DFT results

Crystal, Case, Method, N-H distance at the transition state (a bond that the reaction forms) [Å], Scissile Si–H bond length in the transition structure [Å], Lower limit for the imaginary reaction-coordinate frequency of the activated complex [1/cm]
H/Si(111) at a coverage of one H on every top-layer Si atom, "etch step (*Si)3SiH + NF2(g) → (*Si)3Si• + NHF2(g) (NF2• taking H), 1.15 nm² cell", r²SCAN+rVV10, 1.37, 1.70, 1329